Compound; Symmetry; Method; Remark; Energy relative to the composition-weighted average of Ca₃GaO and Ba₃GaO in their Pm3̄m forms [meV per atom]
Ba₂CaGaO; P4/mmm; WC; doubtful: the cell and its end members may not have kept one structure; 4.297